We ran PET-MAD-S 1.6+D3(BJ) (machine-learned potential) on trigonal YCuTe₂ (P3m1, no. 156) (+2.4% (101̄0) biaxial strain, out-of-plane dimension fixed) (remark: without LO-TO splitting) and found that its highest zone-center phonon is 183 cm⁻¹.
When hexagonal molybdenum monocarbide (P6₃/mmc, no. 194) (P = 10 GPa) is calculated with DFT (r2SCAN), the density of states within about 0.4 eV of the Fermi level is 0.332 states/eV per atom.
When hexagonal Laves phase TaCr₂ (P = 10 GPa) is calculated with vdW-DF-cx, the calculated band gap is 0.00 eV.
When HfZrO4 (P-4m2) (+1.5% biaxial strain in the (100) plane) is calculated with LAK, the energy relative to the unstrained cell is 3.404 meV/atom and the mean in-plane stress, positive in tension is 3.521 GPa.
We ran RPBE on tetragonal WIr (P4/mmm, no. 123) and found that its density of states within about 0.2 eV of the Fermi level is 0.438 states/eV per atom and its mean Fermi velocity is 7.786 10⁵ m/s.
When cubic NiFe (Pm3̄m, no. 221) is calculated with DFT (PBE), the magnetic moment is 1.74 μB per atom. Experiment gives Fe0.5Ni0.5 (alloy, Fm-3m) a saturation moment per atom of 1.56 μB (single crystal, 300 K, disordered, volume magnetization).
We ran DFT (PBEsol) on cubic CdZnGa₄O₈ (F4̄3m, no. 216) (-2.4% strain applied along the [110] axis) and found that its density is 6.371 g/cm³, its mean distance to the nearest neighbour is 1.994 Å, its shortest distance from Ga to its first shell of neighbours is 1.968 Å, its longest distance from Ga to its first shell of neighbours is 2.054 Å and its mean transverse strain is 0.794 %.
We ran GFN1-xTB (tight binding) on trigonal CSi₃ (P3m1, no. 156) ([0001] axis strained by +1%, remaining dimensions unchanged) (remark: without LO-TO splitting) and found that its highest zone-center phonon is 612 cm⁻¹.